DFT results

rhombohedral Cl6Cs2LiSc [R-3m], Ba-on-Cs substitution, Wyckoff position 6c at (0, 0, 0.13), growth conditions giving the defect its lowest formation energy; r2SCAN+rVV10 with HSE06 band edges (remark: further charges may be stable); defect formation energy of the +1 charge state for EF at the valence band edge: -4.16 eV; defect formation energy of the 0 charge state for EF at the valence band edge: 0.08 eV
CuAlTe2 [I-42d], interstitial Cu, in the growth that favours it most; r2SCAN+rVV10 with HSE06 band edges; defect formation energy of the +1 charge state for EF at the valence band edge: 0.58 eV; defect formation energy of the 0 charge state for EF at the valence band edge: 1.92 eV; defect formation energy of the -1 charge state for EF at the valence band edge: 3.38 eV; defect formation energy of the -2 charge state for EF at the valence band edge: 6.21 eV; defect formation energy of the -3 charge state for EF at the valence band edge: 8.71 eV
rhombohedral ordered Mg0.5Cd0.5Te [R3m], Te vacancy, 3a site (0, 0, 0.88), most favorable growth conditions for the defect; r2SCAN+rVV10 with HSE06 band edges; defect formation energy of the +2 charge state for EF at the valence band edge: 0.03 eV; defect formation energy of the 0 charge state for EF at the valence band edge: 2.13 eV; defect formation energy of the -1 charge state for EF at the valence band edge: 3.88 eV; defect formation energy of the -2 charge state for EF at the valence band edge: 5.76 eV; defect formation energy of the -3 charge state for EF at the valence band edge: 8.80 eV
tetragonal ordered Cd0.5Zn0.5Te [I-42d], Zn vacancy, growth conditions giving the lowest defect formation energy; r2SCAN+rVV10 with HSE06 band edges; defect formation energy of the +4 charge state for EF at the valence band edge: 2.73 eV; defect formation energy of the +3 charge state for EF at the valence band edge: 2.21 eV; defect formation energy of the +2 charge state for EF at the valence band edge: 2.10 eV; defect formation energy of the +1 charge state for EF at the valence band edge: 1.92 eV; defect formation energy of the 0 charge state for EF at the valence band edge: 1.86 eV; defect formation energy of the -1 charge state for EF at the valence band edge: 2.12 eV
Sr2ZnN2 [I4/mmm], Li on Zn's site, in the growth that favours it most; r2SCAN with HSE06 band edges; defect formation energy of the 0 charge state for EF at the valence band edge: 1.77 eV; defect formation energy of the -1 charge state for EF at the valence band edge: 1.83 eV
As2Se2S [C2/m], Sn on As's site, site 4i at 0.11 0 0.42, in the growth that favours it most; r2SCAN+rVV10 with HSE06 band edges; defect formation energy of the +1 charge state for EF at the valence band edge: 0.40 eV; defect formation energy of the 0 charge state for EF at the valence band edge: 0.87 eV; defect formation energy of the -1 charge state for EF at the valence band edge: 0.88 eV
AuOF [R-3], F on O's site, in equilibrium with the phases into which the crystal would decompose; r2SCAN with HSE06 band edges; defect formation energy of the +1 charge state for EF at the valence band edge: -0.32 eV; defect formation energy of the 0 charge state for EF at the valence band edge: 1.54 eV; defect formation energy of the -1 charge state for EF at the valence band edge: 4.36 eV
double perovskite La2O6PtZn, N-on-O substitution, Wyck. 4e, frac. coords 0.26 0.7 0.05, defect's lowest-energy growth limit; r2SCAN with HSE06 band edges; defect formation energy of the +1 charge state for EF at the valence band edge: 2.78 eV; defect formation energy of the 0 charge state for EF at the valence band edge: 3.91 eV; defect formation energy of the -1 charge state for EF at the valence band edge: 5.55 eV